First-principles data

Compound, Space group, Functional, Remark, Result
Ta6GaAl, "R-3, #148", DFT (r2SCAN), -, smallest tantalum–tantalum separation d_min 2.58 angstrom; dNN(Ta–Al) 2.85 angstrom; dNN(Ta–Ga) 2.86 angstrom
MgAu6Sb, "P4/mmm, #123", DFT (r2SCAN), elastically unstable, elastic stiffness constant C11 149 GPa; elastic stiffness constant C12 117 GPa; elastic stiffness constant C13 101 GPa; elastic stiffness constant C33 117 GPa; elastic stiffness constant C44 -14.6 GPa; elastic stiffness constant C66 27.9 GPa
TiNi2Pd3, "Cmmm, #65", DFT (r2SCAN), -, number of 3d electrons per titanium atom in filled states 2.7; normalized first moment of the occupied Ti 3d projected density of states about EF -2.78 eV; number of 3d electrons per nickel atom in filled states 8.8; normalized first moment of the occupied Ni 3d projected density of states about EF -1.62 eV; number of 4d electrons per palladium atom in filled states 9.3; normalized first moment of the occupied Pd 4d projected density of states about EF -3.60 eV
AgPd2Se3, "P-3m1, #164", DFT (r2SCAN), -, intensity reflection coefficient at 450 nm 52 %; intensity reflection coefficient at 550 nm 54 %; intensity reflection coefficient at 633 nm 56 %; intensity reflection coefficient at 650 nm 56 %
NiAl2GeO6, "R3, #146", r2SCAN+U, -, effective mass of holes in the a–b plane 5.2 m_e; effective hole mass along the crystallographic c axis 18 m_e
K2Pt(CN)4Cl2, "P21/c, #14", DFT (r2SCAN), -, K0 14 GPa
CaAgAu2, "Cmcm, #63", DFT (r2SCAN), -, E_form -0.51 eV atom⁻¹
Rb2IrO2F4, "C2/m, #12", DFT (r2SCAN), -, E_form -1.99 eV atom⁻¹
Mg4As2O, "I4/mmm, #139", DFT (r2SCAN), -, VB1–VB2 splitting 0.06 eV
NH4BAsO4F, Cc, r2SCAN+rVV10, -, "bulk modulus divided by modulus of rigidity 1.61; compressional wave velocity 5.21 km s⁻¹; shear sound velocity 3.04 km s⁻¹; average acoustic velocity 3.37 km s⁻¹; T_Debye 478 K; κph,min 1.4 W/(m·K)"
LiInAs2O7, "C2, #5", DFT (r2SCAN), -, conduction-band effective mass 0.38 m_e
IrPdBi6, "R-3, #148", r2SCAN+rVV10, -, "ε″ (interband, 3 eV) 13; ε″ (interband, 5 eV) 5.2"
Ca3YbN2I2, P3m1, DFT (r2SCAN), -, energy above the hull (EAH) 46 meV per atom; atomization energy per atom 3.93 eV atom⁻¹; ρ 5.31 g/cm3; ΔHf (incl. SOC) -1.376 eV atom⁻¹
Hf2ZrAgN, "P4/mmm, #123", DFT (r2SCAN), -, average interband dielectric loss factor ε″ over the 800–2500 nm band 16
Ca2Zn4Ga3Al, P-4m2, DFT (r2SCAN), -, resistivity–mean free path product along the worst axis 14.7 ×10⁻¹⁶ Ω m²
Cd2Mn(PO4)2, "P-1, #2", r2SCAN+U, -, NV (300 K) 4.8e+20 cm⁻³; energy separation to the next valence band of the same spin 0.67 eV; depth of the opposite-spin valence-band top below the VBM 1.24 eV